Crystal; Space group; System; Method; Remark; Formation energy [eV per atom]; observed
PbBi2SnO6; P4/mmm; -; LDA; doubtful: it includes the strain energy of another functional's geometry; -1.11; -
rock-salt AgCl; Fm-3m; -; PBE+D4; -; -0.53; formation enthalpy = -127 kJ/mol (cubic, 298 K)
Sr2HfGeO6; Fm-3m; -; PBE; -; -2.78; -
Ti₂PtNiSi₂; P2₁/m; -; r2SCAN+rVV10; doubtful: it includes the strain energy of another functional's geometry; -0.98; -
NaLiLu2O4; I-4m2; -; RPBE; doubtful: it includes the strain energy of another functional's geometry; -2.62; -
SnZnSi₂O₆; C2/c; -; PBEsol; -; -2.24; -
wurtzite Si₀.₅Ge₀.₅; P6₃mc; -; rVV10; doubtful: it includes the strain energy of another functional's geometry; 0.05; -
YPb₂BiO₆; Fm3̄m; -; SevenNet-l3i5 (machine-learned potential); -; -1.52; -
CoPd₃Ni₂Si₃; I4̄m2; -; TPSS; doubtful: it includes the strain energy of another functional's geometry; -0.08; -
Ti₂MoIrSi₄; Pm; -; optB88-vdW; doubtful: it includes the strain energy of another functional's geometry; -0.42; -
NiAgCu₂; R3̄m; -; PBEsol; -; 0.12; -
GaAl₂N₃; Cm; Cm-type order, 39% pairs of dissimilar atoms; PET-OMat-S (machine-learned potential); -; -1.15; -
TiSiO4; F-43m; -; PBE; doubtful: it includes the strain energy of another functional's geometry; -2.89; -
Co4GeSi; R-3m; -; PBEsol; -; -0.08; -
CuZnS₂; P6̄m2; -; SevenNet-0 (machine-learned potential); doubtful: it includes the strain energy of another functional's geometry; -0.28; -
GeBi₂S₂Te₂; I4̄m2; -; rSCAN; doubtful: it includes the strain energy of another functional's geometry; -0.08; -
PbSc₂HfO₆; P4/mmm; -; PW91; doubtful: it includes the strain energy of another functional's geometry; -2.51; -
ThCr2Si2-type LaCo₂P₂; I4/mmm; -; PBEsol; -; -1.07; -
CdZrO₂Se; P4/mmm; -; MACE-MPA-0 (machine-learned potential); -; -1.86; -
HfVN₂; P3̄m1; -; PBE; -; -1.03; -
ordered Na₀.₂₅Li₀.₇₅MnO₂; C2/m; -; PBE+U; -; -2.09; -
NiCu; Cmmm; -; LAK; doubtful: it includes the strain energy of another functional's geometry; 0.16; -
MgCdZn2S4; Amm2; -; PET-OMat-S (machine-learned potential); -; -0.91; -
Ag2TaNbO6; R3; -; PBE; doubtful: it includes the strain energy of another functional's geometry; -1.90; -
In₃PAsSb; Cm; -; PET-OMat-S (machine-learned potential); -; -0.17; -
TaWMo₂Se₈; Pmm2; -; PBE+D3(BJ); -; -0.67; -
Sr₂CdWS₆; I4/m; -; PET-OMat-S (machine-learned potential); -; -0.99; -
Fe₃Rh; R3̄m; -; MACE-MPA-0 (machine-learned potential); -; 0.03; -
Mo₃Al; Fm3̄m; -; SevenNet-l3i5 (machine-learned potential); -; -0.09; -
ordered Si₁.₅Ge₀.₅C; P6₃mc; -; PBEsol; -; 0.18; -
MgSnSeTe; P6̄m2; -; r2SCAN+D3(BJ); -; -0.47; -
LuCo₂B; P6₂22; -; PBE; -; -0.38; -